Cs2Rb6SeTe3 [Fmm2, No. 42] / PBEsol / electron effective mass 0.30 m_e
MgCd3Se2Te2 [Amm2] / PBEsol / electron effective mass 0.08 m_e
Ag2BGaO4 [I-4, No. 82] / mBJ / electron effective mass 0.42 m_e
BrS3Sb2ScSe [Cm, No. 8] / r2SCAN (remark: doubtful) / electron effective mass 0.42 m_e
C2N2S2Zn [C2/m, No. 12] / HSE06 / electron effective mass 1.04 m_e
wolframite-type gallium orthotantalate [P2/c, No. 13] / PBEsol / electron effective mass 0.90 m_e
Sc4In2GaN7 [R3m] / PBEsol / electron effective mass 0.43 m_e
MgBeZn2S4 [P3m1] / r2SCAN / electron effective mass 0.25 m_e
AsBaBe2P [I4mm, No. 107] / r2SCAN / electron effective mass 0.51 m_e
HfN2OZr [I4mm, No. 107] / r2SCAN (remark: doubtful) / electron effective mass 0.36 m_e
InSbS3 [Cmc21] / r2SCAN+D3(BJ) / electron effective mass 0.36 m_e
CsRbSeZn [F-43m, No. 216] / PBEsol / electron effective mass 0.32 m_e
Br4VZn [C2/m, No. 12] / r2SCAN+D3(BJ) (remark: not the ground state) / electron effective mass 0.61 m_e
ordered Mg0.8Zn0.2O [I4/m, No. 87] / SCAN / electron effective mass 0.35 m_e
BiClI2Mg3 [Pm, No. 6] / LDA+SOC / electron effective mass 0.16 m_e
CKN4Na3Si [Cm, No. 8] / PBEsol / electron effective mass 0.60 m_e
SnGe5N8 [Pm] / r2SCAN+D3(BJ)-ATM / electron effective mass 0.23 m_e
Ga2B4As3Sb3 [P3m1] / r2SCAN / electron effective mass 0.16 m_e
Cl2HTl [R-3m, No. 166] / mBJ / electron effective mass 0.91 m_e
Bi2NaO6Y [R3, No. 146] / HSE06 / electron effective mass 0.47 m_e
Au2GeS3 [Cmc21] / r2SCAN / electron effective mass 0.51 m_e
AlGa2O7P [Cm, No. 8] / PBEsol / electron effective mass 0.38 m_e
Cd3Se5TeZn3 [P3m1, No. 156] / PBEsol+D3 / electron effective mass 0.08 m_e
Be4S2Se3Zn [Imm2, No. 44] / r2SCAN+D4 / electron effective mass 0.44 m_e